Task: estimate the LDA on r2SCAN+rVV10 geometries result for a free-standing (001) film of 6 cation layers cut from polar orthorhombic (Pca21) Hf0.5Zr0.5O2 (polar axis c, Hf and Zr in alternate planes, 1×2 cell, with 2 × (OH⁻ added on the positive face and H⁺ added on the negative face), doped with 1 N for O and 1 F for O per 53 Å² cell, dopants in the outermost cation layer at the polarization's positive face) (remark: not checked against measurements; includes a lasting rearrangement of the host).
Answer: ΔE_sol for host + HF + NH3 → N-doped host + H2O 0.256 eV per N